Simulation summary

[scalar-relativistic r2SCAN] isolated neutral Nb–Xe diatomic system, lowest-energy state found, classical scattering from the repulsive branch, Xe incident on Nb at rest, as a function of laboratory energy (remark: not checked against measurements): nuclear stopping cross-section εn at an incident energy of 241 eV = 690 eV Å², nuclear stopping cross-section εn at an incident energy of 724 eV = 1270 eV Å², nuclear stopping cross-section εn at an incident energy of 2413 eV = 2270 eV Å², nuclear stopping cross-section εn at an incident energy of 7240 eV = 3660 eV Å²
[optB88-vdW//rev-vdW-DF2] HF* on O-precovered Ru(0001), 9.8 O nm⁻², surface cell area 1.02 nm² (remark: the same calculation in rev-vdW-DF2 missed its lab check on clean surfaces; it binds differently on the clean surface): shift in adsorption energy vs. the clean surface (positive if weaker) = -0.25 eV
[r2SCAN on r2SCAN+rVV10 geometries] non-crystalline SiO₂ carrying 4.1 fluorine atoms per nm² of surface, B atom (in BCl2; bonded to 2 Cl, and to O of the surface) of reacted BCl3 (split into BCl2 (on O) and Cl (on Si)), at a coverage of 0.69/nm² (remark: one small patch, and a learned potential made the glass; the surface is metastable, as it has a lower form; other products may be lower): ground-state q_Bader(B) = 2.18 e, final-state Bader charge of B, including the core-hole charge = 1.20 e, number of electrons gained by the adsorbate on core-hole formation from Bader analysis, which overestimates the charge transfer = 0.45
[LAK on r2SCAN geometries] amorphous InGaZnO₄, In atom (bonded to 6 O; 3.52 Å from the defect) at an O vacancy (charge +2; the missing O was bonded to 2 In, 1 Ga and 1 Zn; nearest metals Ga at 2.2 Å, Zn at 2.4 Å, In at 2.4 Å, In at 3.0 Å and Zn at 3.4 Å) (remark: such values missed their lab check, which had only other elements; a learned potential made the glass): C_Q (e²qQ/h) of ¹¹⁵In = -146 MHz
[ωB97M-V//ωB97X-D3(BJ)] gas-phase dissociative ionization e⁻ + OPh → Ph⁺ + O + 2 e⁻, parent molecule: phenoxyl radical (remark: not checked against measurements): thermochemical threshold at 0 K = 13.58 eV
[r2SCAN+rVV10] single Mo adatom on Cu(100) with Al in a quarter of its top layer (remark: the added element's arrangement is assumed): adatom–surface-atom exchange energy = -0.691 eV
[DD-r2SCAN] alpha-Al2O3 (space group R-3c), Pd on Al's site, net spin 0 μB at charge +1 and 1 μB at charge 0 (remark: such barriers missed their lab check, and real ones can be far lower): ΔEb for hole capture, q = 0 (classical, from potential energy curves along the configuration coordinate) = 1.14 eV, Marcus-theory energy barrier to hole capture, initial charge 0 = 0.83 eV
[ωB97M-V//r2SCAN+rVV10] GaF₃(011̄2) slab at its fivefold-coordinated site, reaction Ga* + TMEDA(g) → Ga(TMEDA)* (TMEDA = tetramethylethylenediamine) at a top Ga atom (originally bonded to 5 F), 2.01 nm² surface cell (remark: not checked against measurements): reaction energy for uptake of the ligand = -3.30 eV